Calculated properties

compound; symmetry; case; method; result
Ti2Nb21S43; R3; -; r2SCAN+rVV10; exfoliation energy 16.1 meV Å⁻²
rhombohedral Pb2Mn3O8; #166; orbitals: Mn O Pb; r2SCAN+U+rVV10; "exfoliation energy 22.7 meV Å⁻²; Mn s contribution to the monolayer valence band maximum 0.00 %; Mn d-orbital contribution to the VBM of an isolated layer 10 %; O s contribution to the monolayer valence band maximum 0.00 %; O p-orbital character of the VBM in the freestanding monolayer 89 %; Pb s contribution to the monolayer valence band maximum 0.00 %"
rhombohedral CuIrTe2; #166; -; r2SCAN+rVV10; "exfoliation energy 32.5 meV Å⁻²; E_exf (no vdW term) 8.9 meV Å⁻²"
2H-tungsten disulfide; #194; -; vdW-DF3-opt2; exfoliation energy 23.8 meV Å⁻²
Cd2Al4Cr3Te12; C2/m; -; r2SCAN+rVV10; exfoliation energy 15.0 meV Å⁻²
orthorhombic Rb3Au; #63; -; r2SCAN+rVV10; "exfoliation energy 21.0 meV Å⁻²; E_exf (no vdW term) 17.2 meV Å⁻²"
high-pressure monoclinic niobium trisulfide; -; -; r2SCAN+rVV10; exfoliation energy 23.8 meV Å⁻²
Sb2Po3; R-3m; -; r2SCAN+D4; exfoliation energy 22.5 meV Å⁻²
hexagonal Pd2SbTe2; #194; -; r2SCAN+rVV10; "exfoliation energy 37.8 meV Å⁻²; E_exf (no vdW term) 16.7 meV Å⁻²"
trigonal K2Ti3Sb2Te2; #164; -; r2SCAN+rVV10; "exfoliation energy 33.2 meV Å⁻²; E_exf (no vdW term) 27.4 meV Å⁻²"
Td-tungsten ditelluride; -; -; r2SCAN+rVV10; "exfoliation energy 20.8 meV Å⁻²; E_exf (no vdW term) 3.6 meV Å⁻²"
rhombohedral Cs12O3Te2; #166; -; r2SCAN+rVV10; exfoliation energy 11.9 meV Å⁻²
Ta6Nb4O22BrF3; P1; -; r2SCAN+D4; exfoliation energy 5.7 meV Å⁻²
trigonal PdInTe2; #164; -; r2SCAN+rVV10; exfoliation energy 17.2 meV Å⁻²
hexagonal Cs2F; #194; -; r2SCAN+rVV10; "exfoliation energy 27.8 meV Å⁻²; E_exf (no vdW term) 23.6 meV Å⁻²"
Na2Sc3Te4; P-3m1; -; r2SCAN+rVV10; "exfoliation energy 38.3 meV Å⁻²; E_exf (no vdW term) 32.2 meV Å⁻²"
alphaII-vanadyl phosphate; -; -; r2SCAN+rVV10; "exfoliation energy 32.5 meV Å⁻²; E_exf (no vdW term) 14.0 meV Å⁻²"
AsTe2; C2/m; -; r2SCAN+D4; "exfoliation energy 16.0 meV Å⁻²; E_exf (no vdW term) 3.9 meV Å⁻²"
orthorhombic BiSbSe2S2; #36; -; vdW-DF-cx; exfoliation energy 27.6 meV Å⁻²
trigonal Bi2Pt2RhTe4; #164; -; r2SCAN+rVV10; "exfoliation energy 31.1 meV Å⁻²; E_exf (no vdW term) 8.2 meV Å⁻²"
monoclinic H4Si3O4; #4; -; r2SCAN+D4; exfoliation energy 7.6 meV Å⁻²
Hf2CI2; P-3c1; -; r2SCAN+rVV10; exfoliation energy 17.9 meV Å⁻²
orthorhombic zirconium tetrachloride; #18; -; r2SCAN+rVV10; exfoliation energy 13.2 meV Å⁻²
rhombohedral GaSCl; #160; -; r2SCAN+rVV10; exfoliation energy 16.0 meV Å⁻²